First-principles data

Nb<sub>4</sub>BiSe [No. 99] by r²SCAN → calculated E<sub>g</sub> 0.0 eV
In<sub>2</sub>SbSe<sub>5</sub> [No. 156] by r²SCAN+rVV10 → ΔE<sub>f</sub> -0.5 eV atom⁻¹
CsCuPoTe<sub>2</sub>Se [No. 19] by r²SCAN+rVV10 → modulus of rigidity 10.2 GPa, elastic modulus (E) 26.1 GPa
Ca4Ga5As [R-3m] by r²SCAN → cell volume per atom 27 Å^3/atom
Sc2Ag3Ge3 [Amm2] by r²SCAN → ΔE<sub>f</sub> -0.4 eV atom⁻¹
Cs4NaPbNS3 [P-1] by r²SCAN → cell volume per atom 36 Å^3/atom
Li<sub>2</sub>CuSiO<sub>4</sub> [No. 15] by r²SCAN → maximum atomic magnetic moment μ<sub>max</sub> 0.65 Bohr magnetons, volume magnetization μ<sub>0M</sub> 0.00 T, energy of the lowest non-ferromagnetic order relative to the ferromagnetic state -24 meV per magnetic atom
TiGa<sub>3</sub>Si<sub>2</sub> [No. 51] by r²SCAN → ΔE<sub>f</sub> -0.2 eV atom⁻¹